Calculated properties

InP–InAlAs (56.25% In) heterointerface grown on In0.5625Al0.4375As(001) by HSE06 with spin–orbit coupling -> electron barrier from the first layer into the second 0.138 eV, hole barrier from the first layer into the second -0.206 eV, computed first layer's gap 1.35 eV, computed second layer's gap 1.29 eV
Cmcm ZrSi2(010) grown on Pnma Ca3SiO(100) by r2SCAN+rVV10 -> shortest distance across 2.91 Å, interface dipole 3.16 eV
F-43m InP(110)/I41/a BaWO4(001) junction, lattice match 2 by r2SCAN+rVV10 with HSE06 band edges -> valence offset (film less substrate) 3.20 eV, conduction offset (film less substrate) -1.63 eV
P21/m MoTe2(001) on F-43m BAs(110) by r2SCAN+rVV10 -> shortest distance across 3.69 Å, interface dipole -0.182 eV
C2/m In2Ge2O7(110) covered by Fd-3m SrPd2(111) by r2SCAN+rVV10 with HSE06 band edges (remark: this method failed a lab check: a barrier's change between two metals on one substrate) -> electron barrier -0.0259 eV, hole barrier 3.90 eV
C2/c ZnSiO3(110) grown on P63/mmc MoTe2(0001) by r2SCAN+rVV10 -> work of separation 0.354 J/m², shortest distance across 3.02 Å, interface dipole 0.415 eV
HfO12Rb2Te3 in R-3m, no. 166 by DFT-r2SCAN -> bulk modulus 119 GPa
Pmn21 Ag3PSe4(010)/P41212 TeO2(110) junction by r2SCAN+rVV10 with HSE06 band edges -> valence offset (film less substrate) 1.15 eV, conduction offset (film less substrate) -1.65 eV